Computed values

tetragonal LaLiCs2Cl6 (I4/mmm) by DFT-PBE → volume 32 Å³ per atom
trigonal Cd2AsBr (P3m1) by DFT (LDA) (remark: doubtful: it includes the strain energy of another functional's geometry) → formation energy -0.2 eV per atom
NbMoS4 (P-6m2) by GFN1-xTB (tight binding) (remark: without LO-TO splitting) → highest zone-center phonon 398 cm⁻¹
SnGe (Fm-3m) by DFT-PBEsol (remark: doubtful) → mean Fermi velocity 13.92 10⁵ m/s
orthorhombic MnLi2Cl4 (Fmmm), (001) plane strained biaxially by +3%, remaining dimensions unchanged by DFT-PBE (remark: doubtful) → electron effective mass 8.49 electron masses
trigonal Mg2CaAs2 (P-3m1) by DFT-PBEsol (remark: without LO-TO splitting) → highest zone-center phonon 278 cm⁻¹
hexagonal MoZrN2 (P-6m2) by MACE-MPA-0 (machine-learned potential) → volume 11 Å³ per atom
CsCl-type CaHg (Pm-3m) by PBE+D3 → density of states within about 0.2 eV of the Fermi level 0.573 states/eV per atom, mean Fermi velocity 7.835 10⁵ m/s, shear modulus (Hill average) 23.27 GPa, Young's modulus (Hill average) 58.41 GPa, elastic constant C11 62.27 GPa, elastic constant C12 28.49 GPa
cubic Al3TiN4 (P-43m), pressurized to 4 GPa by DFT (LDA) → volume 11 Å³ per atom
tetragonal IrLaSi3 (I4mm), (001) in-plane biaxial strain of -3% by DFT-r2SCAN → density of states within about 0.2 eV of the Fermi level 0.280 states/eV per atom, energy relative to the unstrained cell 25.13 meV/atom, mean in-plane stress, positive in tension -7.761 GPa
tetragonal PbSi (I-4m2) by DFT-PBE → formation energy 0.6 eV per atom
tetragonal Re2AuNaO8 (I-4), pressurized to 3 GPa by PET-OMAD-S (machine-learned potential) → volume 13 Å³ per atom
orthorhombic TiZrSn2O6 (Pmm2) by DFT-PBEsol → computed smallest direct gap 2.115 eV
cubic PtNi3 (Pm-3m), fixed Ni3Fe cell by DFT-PBE → density of states within about 0.2 eV of the Fermi level 1.547 states/eV per atom, spin polarisation near the Fermi level -59.75 %, shear modulus (Hill average) 124.7 GPa, Young's modulus (Hill average) 331.1 GPa, elastic constant C11 418.3 GPa, elastic constant C12 270.8 GPa
orthorhombic Sc5YN6 (Pmmm), (001) in-plane biaxial strain of +0.8% by DFT-r2SCAN → longest distance from Y to its first shell of neighbours 2.371 Å, strain normal to the (001) plane -0.349 %
tetragonal SnPbO3 (P4mm) by DFT-PBE → formation energy -1.3 eV per atom
monoclinic GeCTe4 (C2) by DFT-r2SCAN (remark: doubtful: it includes the strain energy of another functional's geometry) → formation energy 0.5 eV per atom
rhombohedral KNbO3 (R3m) by HSE06@PBE → computed smallest direct gap 5.175 eV
hexagonal Al9Fe2K (P6/mmm) by DFT-PBE → lattice constant a 8.045 Å, lattice constant c 3.893 Å
monoclinic NbTaAl2O8 (Cm), under uniaxial strain of +2% in the [100] direction by DFT-PBEsol → computed smallest direct gap 3.040 eV
tetragonal Co6TaTi (P4/mmm) by SevenNet-l3i5 (machine-learned potential) → volume 12 Å³ per atom
tetragonal rutile SnO2, (001) in-plane biaxial strain of -1% by MACE-MPA-0+D3(BJ) (machine-learned potential) → energy relative to the unstrained cell 2.167 meV/atom, mean in-plane stress, positive in tension -2.860 GPa
rhombohedral CrTaCN (R3m) by SevenNet-l3i5 (machine-learned potential) → lowest optical phonon at the zone centre (negative if imaginary) -90.14 cm⁻¹
tetragonal AgSr2O4 (I4/mmm), under uniaxial strain of +1% in the [100] direction by PET-OMat-S (machine-learned potential) → volume 15 Å³ per atom